Simulation summary

Task: estimate the optB88-vdW//r2SCAN+rVV10 result for an inhibitor layer of butyltrihydroxysilane (bound by Si(nBu)(OH)3 → SiC4H11O3* + ½ H2) on bare Cu(111) (1.48 nm² cell) (remark: r2SCAN+rVV10 missed its lab check on layers' densities and losses).
Answer: incremental reaction energy per molecule from 0 to 0.7 molecules per nm² -0.90 eV, incremental reaction energy per molecule from 0.7 to 1.3 molecules per nm² -1.32 eV, incremental reaction energy per molecule from 1.3 to 2 molecules per nm² -1.51 eV, incremental reaction energy per molecule from 2 to 2.7 molecules per nm² -1.19 eV, incremental reaction energy per molecule from 2.7 to 3.4 molecules per nm² -1.65 eV and incremental reaction energy per molecule from 3.4 to 4 molecules per nm² -1.37 eV

Q: What does r2SCAN give for an O atom (bonded to 2 In and 1 Ga; 3.47 Å from the defect) at interstitial H (charge -1; as H on metal; nearest metals Ga at 1.5 Å, In at 1.9 Å, In at 3.1 Å, Ga at 3.2 Å and Ga at 3.2 Å) in amorphous In-Ga oxide (In:Ga = 1:1) (remark: such values missed their lab check; a learned potential made the glass; usually not the lowest form at this charge)?
A: The ¹⁷O quadrupolar coupling constant C_Q is -4.79 MHz and the EFG asymmetry parameter η is 0.78.

Task: estimate the r2SCAN result for an As dangling bond (backed by one Al, one Ga and one In) near the interface of Al<sub>2</sub>O<sub>3</sub> on As-terminated In<sub>0.5</sub>Ga<sub>0.5</sub>As(001) (1.1 Å into the In0.5Ga0.5As from interface 1, the upper As-terminated (001) face of In0.5Ga0.5As against Al2O3, total charge +1, reaction: As-H + H in a bond of the channel → bare As + H2) (remark: one path at one site in one model; the bonds that change differ from those named; not checked against measurements).
Answer: activation energy of the forward reaction 1.26 eV, back-reaction barrier, E<sub>b</sub>,rev 0.98 eV and reaction energy ΔE<sub>r</sub> (E<sub>FS</sub> − E<sub>IS</sub>) 0.29 eV

Task: estimate the r2SCAN+rVV10 result for a single Cu adatom on Mo(110) with Ag in a quarter of its top layer (remark: the added element's arrangement is assumed).
Answer: adatom–Mo bond length (shortest) at the most stable site 2.55 Å, adsorption height at the most stable site, measured from the clean surface's topmost atom 1.41 Å, q<sub>Bader</sub> at the most stable adsorption site -0.25 e and unsigned Hirshfeld spin moment of the adatom in its ground-state adsorption site 0.00 μ_B

Q: What does r2SCAN give for a defect pair of carbon at the oxygen position and carbon at the oxygen position in monoclinic zirconium dioxide in P2<sub>1</sub>/c (charge 0, at a 4-fold site of O and a 3-fold site of O, C1 symmetry, local vibrational mode: the only one, mainly a stretch of C-C) (remark: its lab check passed, but had no case like this)?
A: The harmonic frequency is 1364 cm^-1 and the harmonic vibrational frequency with carbon-13 substituted for both of the defect's carbon-12 atoms is 1310 cm^-1.

Q: What does DD-PBE0 on HSE06 geometries give for a defect pair of the hydrogen interstitial and an oxygen-on-nitrogen antisite defect in Si<sub>2</sub>N<sub>2</sub>O (disilicon dinitride oxide) in Cmc2<sub>1</sub> (charge -1, spin 1/2, about C1 symmetry, nucleus: O with 2 Si at 1.66 to 1.76 Å, 1.76 Å from the atom with the most spin) (remark: this charge is never the stable one)?
A: The isotropic ¹⁷O HFCC is -94.4 MHz, the ¹⁷O axial hyperfine parameter b with A∥ = a + 2b is -33.6 MHz, the ¹⁷O quadrupole coupling constant is 3.53 MHz and the Voronoi atomic spin population ρ is 0.192 electrons.

Q: What does LAK + Boltzmann transport with a constant relaxation time give for HfRhSn in P-62m (r2SCAN structure) (remark: the same calculation in r2SCAN missed its lab check on Hall coefficients for a constant mean free path; so anisotropic that a polycrystal's value can lie far from the mean; numerically unsure, as it hardly conducts in one direction)?
A: The ordinary low-field Hall coefficient R<sub>H</sub> for B ∥ a at 295 K (negative for electrons) is 5.62 ×10⁻¹⁰ m³/C, the initial slope dρ_H/dB of the ordinary Hall resistivity at 295 K for B ∥ c (negative if electron-like) is -37.5 ×10⁻¹⁰ m³/C and the ordinary R<sub>H</sub> at 295 K (low-field limit, directional average, negative if electron-like) is -8.76 ×10⁻¹⁰ m³/C.

Q: What does PBEsol ΔSCF on r2SCAN+rVV10 geometries give for a surface Ru atom (bonded to 9 Ru, and to C of the adsorbate; level with the adsorbate-free surface's top heavy atom; one of 3 alike) beside the adsorbed product of the step Ru(dmbd)(CO)3 → Ru(dmbd)(CO)2* + CO* (dmbd = 2,3-dimethylbutadiene) on pristine ruthenium (0001) substrate (coverage 0.99 per nm²) (remark: its lab check passed, but had no case like this; the product may have lower forms)?
A: The binding energy E<sub>b</sub> of the ruthenium 3d5/2 level with respect to the Fermi energy after calibration to one experimental line is 279.62 eV and the XPS chemical shift of Ru 3d5/2 from the substrate component is -0.37 eV.

Q: What does rev-vdW-DF2 give for the reaction CH2CHCH* → CHCHCH* + H* on Ni-terminated δ-Ni2Si(100) (axes b < a < c)?
A: The transition-state C–H bond length for the bond being broken is 1.71 Å, the ν<sub>imag</sub> of the transition state (magnitude, slab frozen) is 673 cm^-1, the q<sub>Bader</sub>(ads) at the TS is -1.23 e and the zero-point energy correction to the forward activation energy is -0.15 eV.

Q: What does transition-state theory on HSE06-D3(BJ)//r2SCAN+rVV10 give for (cyclopentadienyl)trimethoxohafnium adsorbed on amorphous Al2O3 with 7.2 OH per nm² (1.11 nm² cell, gas at 10 Pa) (remark: not checked against measurements; one patch of a glass that a learned potential made; the slab has a lower form)?
A: The common logarithm of the fraction of sites occupied by the intact molecule at equilibrium at 250 °C, disregarding reactions is -0.9.

Q: What does DD-RSH-CAM give for a nitrogen substitutional in diamond cubic silicon (remark: this method missed its lab check)?
A: The (1+/0) level relative to the valence band maximum is 0.31 eV, the (1+/0) level's depth below the conduction band minimum is 0.78 eV, the (0/1-) level relative to the valence band maximum is 0.82 eV and the (0/1-) level's depth below the conduction band minimum is 0.26 eV.
In experiments on Si (Fd-3m), the defect level below the conduction band is 0.045 eV (for N, donor, electrical) and the defect level below the conduction band is 0.19 eV (for N, donor, off-center substitutional).

Q: What does LAK give for YMg<sub>4</sub>Cu in Cmmm (r2SCAN structure, axes c < a < b)?
A: The specific Sharvin conductance, (001) plane is 0.465 ×10¹⁵ S/m², the specific Sharvin conductance, (100) plane is 0.305 ×10¹⁵ S/m², the specific Sharvin conductance, (010) plane is 0.273 ×10¹⁵ S/m², the specific Sharvin conductance, (110) plane is 0.298 ×10¹⁵ S/m², the specific Sharvin conductance, (101) plane is 0.471 ×10¹⁵ S/m² and the specific Sharvin conductance, (011) plane is 0.465 ×10¹⁵ S/m².

Task: estimate the r2SCAN result for polar orthorhombic (Pca21) ZrO2 with Ba on 3.12% of the cation sites and compensating vacancies on 1.56% of the O sites ((111) film at -2% biaxial strain, one quasi-random Zr31BaO63 cell, uniform polarization reversal with oxygen crossing the cation planes, through Pbcm) (remark: the same calculation in r2SCAN+rVV10 missed its lab check; real films switch at far lower fields).
Answer: intrinsic coercive field from the maximum slope of the switching path, forward 14.1 MV/cm and homogeneous-switching coercive field from the path's steepest slope, backward 16.1 MV/cm

Q: What does r2SCAN+rVV10//rev-vdW-DF2 give for the dissociation of adsorbed SiCl<sub>3</sub>N(CH<sub>3</sub>)<sub>2</sub> to adsorbed N(CH<sub>3</sub>)<sub>2</sub> and SiCl<sub>3</sub> on Si-terminated TiSi(210) (lattice constants b < c < a) (remark: the same calculation in rev-vdW-DF2 missed its lab check; only an estimate, as no saddle converged)?
A: The forward activation barrier from the adsorbed reactant is 1.03 eV and the apparent activation energy relative to the gas-phase reactant is 0.13 eV.

Task: estimate the scalar-relativistic r2SCAN result for an isolated pair of neutral Sc and Xe atoms (lowest electronic state found).
Answer: E(next) − E(lowest) for the electron configurations found at R = 0.35 Å 0.29 eV, E(next) − E(lowest) for the electron configurations found at R = 0.6 Å 0.27 eV, E(next) − E(lowest) for the electron configurations found at R = 0.9 Å 0.88 eV, E(next) − E(lowest) for the electron configurations found at R = 1 Å 0.27 eV, E(next) − E(lowest) for the electron configurations found at R = 1.1 Å 0.90 eV and E(next) − E(lowest) for the electron configurations found at R = 1.2 Å 0.27 eV

Q: What does PBE0-D3(BJ)//ωB97X-D3(BJ) give for dissociative electron attachment to gas-phase C<sub>4</sub>H<sub>2</sub> yielding CHCCC⁻ + H (parent molecule: butadiyne) (remark: not checked against measurements)?
A: The thermochemical threshold E<sub>th</sub>(0 K) is 2.06 eV.